Simulation summary

crystal & space group & case & method & result \\
\hline
orthorhombic AuCuSn2 & Imm2, No. 44 & uniaxial [010] strain of -1% & GGA-PBEsol & largest Cu–ligand distance in the first coordination shell 2.834 Å; average transverse strain 0.286 % \\
tetragonal TiTaMo6 & P4/mmm, No. 123 & P = 6 GPa & GGA-PBE & (V − V0)/V0 -2.429 % \\
monoclinic InGa5N6 & Cm, No. 8 & uniaxial [100] strain of +3% & PBE+D3(BJ) & theoretical smallest direct gap 1.178 eV \\
Ge2AsP & - & free-standing 2D crystal & GGA-PBE & lattice constant a 3.735 Å; unit-cell parameter b 21.83 Å; average nearest-neighbor distance ⟨dNN⟩ 2.415 Å; distance between the outermost atomic planes 5.039 Å; minimum first-shell coordination distance d_min of As 2.467 Å; largest As–ligand distance in the first coordination shell 2.506 Å \\